We ran r2SCAN+rVV10 on Pb₂TeCl₂ (P3̄m1, trigonal) and found that its total magnetic moment per atom is 0.00 μB per atom.